Computed values

## pre-reactive complex in the gas-phase reaction of MoOF₄ with Si(OH)(NH₂)₃ to form MoO(OSi(NH₂)₃)F₃ and HF, singlet; second reactant: a molecular model of a silanol on nitride; surface modeled: silicon nitride
ωB97X-D3(BJ) results
distance between the H and F atoms that become bonded in the reaction: 2.11 angstrom
Mayer bond order of the new H–F bond made by the reaction: 0.00

## gas-phase protolysis transition state [TaF₅···HN(CH₃)₂]‡ leading to Ta(N(CH₃)₂)F₄ + HF, on the singlet potential energy surface
ωB97X-D3(BJ) results
distance between the H and F atoms of the bond being made: 0.94 angstrom
MBO(H···F) for the bond being formed: 0.92

## AlF₃···N₂H₄ precursor complex on the gas-phase protolysis pathway to Al(NH₂NH)F₂ + HF, spin-zero state
ωB97X-D3(BJ) results
distance between the H and F atoms that become bonded in the reaction: 2.20 angstrom
Mayer bond order of the new H–F bond made by the reaction: 0.03

## the reactant complex of the gas-phase protolysis WOF4 + HCOOH → WO(HCOO)F3 + HF, singlet
ωB97X-D3(BJ) results
distance between the H and F atoms that become bonded in the reaction: 1.72 angstrom
Mayer bond order of the new H–F bond made by the reaction: 0.07

## transition structure for the gas-phase conversion of HF and Si(NH₂)(OSiH₃)₃ into NH₃ and SiF(OSiH₃)₃, singlet path; second reactant: a molecular model of an amino group on oxide; surface modeled: silicon oxynitride
ωB97X-D3(BJ) results
bond-breaking H···F distance: 1.49 angstrom
MBO(H–F) for the breaking bond: 0.19
bond-breaking Si···N distance: 1.85 angstrom
MBO(Si–N) for the breaking bond: 0.89
distance between the H and N atoms of the bond being made: 1.08 angstrom
MBO(H···N) for the bond being formed: 0.78

## silyl-transfer reaction RuF₅ + SiH₄ → Ru(SiH₃)F₄ + HF in the gas phase
ωB97X-D3(BJ) results
length of the newly formed H–F bond in the second product: 0.93 angstrom
Mayer bond order of the new H-F bond in the second product: 0.97

## TaF₅···H₂O₂ precursor complex on the gas-phase protolysis pathway to Ta(OOH)F₄ + HF, spin-zero state
ωB97X-D3(BJ) results
distance between the H and F atoms that become bonded in the reaction: 1.91 angstrom
Mayer bond order of the new H–F bond made by the reaction: 0.04

## gas-phase protolysis transition state [NbF₅···HN(CH₃)₂]‡ leading to Nb(N(CH₃)₂)F₄ + HF, on the singlet potential energy surface
ωB97X-D3(BJ) results
distance between the H and F atoms of the bond being made: 0.94 angstrom
MBO(H···F) for the bond being formed: 0.90

## gas-phase protolysis transition state [WF₆···HN(CH₃)₂]‡ leading to W(N(CH₃)₂)F₅ + HF, on the singlet potential energy surface
ωB97X-D3(BJ) results
distance between the H and F atoms of the bond being made: 1.01 angstrom
MBO(H···F) for the bond being formed: 0.74

## product complex of the gas-phase reaction MoF6 + Si(OH)(NH2)3 → Mo(OSi(NH2)3)F5 + HF, singlet; second reactant: a molecular model of a silanol on nitride; surface modeled: silicon nitride
ωB97X-D3(BJ) results
distance between the H and F atoms that become bonded in the reaction: 0.97 angstrom
Mayer bond order of the new H–F bond made by the reaction: 0.86

## saddle point for the gas-phase AlF₃ + HCl → AlClF₂ + HF protonolysis reaction, on the singlet potential energy surface
ωB97X-D3(BJ) results
distance between the H and F atoms of the bond being made: 1.25 angstrom
MBO(H···F) for the bond being formed: 0.33

## RhF₆···N₂H₄ precursor complex on the gas-phase protolysis pathway to Rh(NH₂NH)F₅ + HF, quartet spin state
ωB97X-D3(BJ) results
distance between the H and F atoms that become bonded in the reaction: 1.57 angstrom
Mayer bond order of the new H–F bond made by the reaction: 0.14